Within r2SCAN+rVV10, tricarbonyl(trimethylenemethane)ruthenium adsorbed on Ru(0001) with 1 ML of H in fcc hollow sites (1.01 nm² cell) (remark: not checked against measurements) is found to have a molecular adsorption energy (negative if bound) of -0.53 eV.
Within optB88-vdW//r2SCAN+rVV10, bis(ethylcyclopentadienyl)ruthenium adsorbed on a full inhibitor layer of (dimethylamino)trimethylsilane (bound by SiMe3(NMe2) → SiC3H9* + C2H6N*; 0.8 per nm²) on clean amorphous HfO2 (1.19 nm² cell) (remark: not checked against measurements; one patch of a glass that a learned potential made) is found to have a molecular adsorption energy (negative if bound) of -1.30 eV.
Bis(cyclopentadienyl)dihydridomolybdenum adsorbed on a full inhibitor layer of acetic acid (bound by AcOH + OH* → C2H3O2* + H2O; 3.4 per nm²) on a-SiO2 with an OH site density of 4.1 sites/nm² (1.45 nm² cell) was studied in optB88-vdW//r2SCAN+rVV10 (remark: not checked against measurements; one patch of a glass that a learned potential made; the slab has a lower form), where its molecular adsorption energy (negative if bound) equals -0.95 eV.
Within HSE06-D3(BJ)//r2SCAN+rVV10, H2 adsorbed on amorphous Si3N4 with 4.3 NH2 and 4.3 NH per nm², carrying the product of RuCpEt(CO)2 → RuC9H10O2* (with new covalent bonds) (1.16 nm² cell) (remark: not checked against measurements; one patch of a glass that a learned potential made; the reference surface relaxed to a lower form; the slab has a lower form) is found to have a molecular adsorption energy (negative if bound) of -0.11 eV.
Bis(cyclopentadienyl)dimethylhafnium adsorbed on a full inhibitor layer of pyridine (bound by pyridine → C5H4N* + ½ H2; 4.7 per nm²), less one molecule per cell, on bare Cu(111) surface (1.48 nm² cell) was studied in rev-vdW-DF2//r2SCAN+rVV10 (remark: not checked against measurements), where its molecular adsorption energy (negative if bound) equals -0.60 eV.
Within r2SCAN+rVV10, H2 adsorbed on a full inhibitor layer of 3-hexyne (bound by hexyne + H* → C6H11*; 2.8 per nm²) on wurtzite CoO(0001) with 5.7 bridging OH per nm² (a model of native cobalt oxide) (1.40 nm² cell) (remark: this method missed its lab check on layers' densities and losses) is found to have a molecular adsorption energy (negative if bound) of -0.04 eV.
Within r2SCAN+rVV10, tetrakis(dimethylamido)hafnium adsorbed on a full inhibitor layer of butylphosphonic acid (bound by BuPO3H2 → PC4H10O3* + ½ H2; 4.8 per nm²), less one molecule per cell, on bare Pt(111) surface (1.67 nm² cell) (remark: not checked against measurements; the reference layer relaxed to a lower form) is found to have a molecular adsorption energy (negative if bound) of -1.35 eV.
Mo(CO)6 adsorbed on a full inhibitor layer of 3-hexyne (bound by hexyne → C6H9* + ½ H2; 2.8 per nm²) on pristine TiN(100) (1.78 nm² cell) was studied in r2SCAN+rVV10 (remark: not checked against measurements; its electronic state is in doubt), where its molecular adsorption energy (negative if bound) equals -0.54 eV.
Bis(ethylbenzene)molybdenum adsorbed on a full inhibitor layer of butanethiol (bound by BuSH → C4H9S* + ½ H2; 6.1 per nm²), less one molecule per cell, on bare W(110) surface (1.48 nm² cell) was studied in r2SCAN+rVV10 (remark: not checked against measurements; a structure isn't fully relaxed; the reference layer relaxed to a lower form), where its molecular adsorption energy (negative if bound) equals -0.62 eV.
Within r2SCAN+rVV10, bis(ethylcyclopentadienyl)ruthenium adsorbed on a full inhibitor layer of aniline (bound by aniline → C6H6N* + ½ H2; 3.0 per nm²) on bare Rh(111) surface (0.99 nm² cell) (remark: not checked against measurements; crowded by its periodic images; r2SCAN+rVV10's magnetism here may be an artefact) is found to have a molecular adsorption energy (negative if bound) of -1.17 eV.
Within optB88-vdW//r2SCAN+rVV10, H2 adsorbed on amorphous WO3 with 4.1 OH per nm² (a model of tungsten's native oxide), carrying the product of O-H* + Ru(EtCp)(dmpd) → O-Ru(EtCp)* + Hdmpd (1.46 nm² cell) (remark: not checked against measurements; one patch of a glass that a learned potential made; the precursor's own reaction is doubtful) is found to have a molecular adsorption energy (negative if bound) of -0.35 eV.
Within optB88-vdW//r2SCAN+rVV10, tetrakis(dimethylamido)hafnium adsorbed on a full inhibitor layer of 3-hexyne (bound by hexyne + H* → C6H11*; 2.7 per nm²), less one molecule per cell, on native oxide of molybdenum, modeled as amorphous MoO3 with 4.1 OH per nm² (1.46 nm² cell) (remark: not checked against measurements; one patch of a glass that a learned potential made) is found to have a molecular adsorption energy (negative if bound) of -1.41 eV.
Within r2SCAN+rVV10, H2 adsorbed on amorphous Al2O3 with 7.2 OH per nm², carrying the product of O-H* + MoCp2H2 → O-MoH2(C5H5)* + CpH (1.11 nm² cell) (remark: not checked against measurements; one patch of a glass that a learned potential made; the slab has a lower form) is found to have a molecular adsorption energy (negative if bound) of -0.11 eV.